Computed values

With HSE06 hybrid DFT, we obtain for Ag₂In₂Se₃S (#7) a mixing enthalpy with respect to Pna21 AgInS₂ and Pna21 AgInSe₂ of 0.642 meV per atom.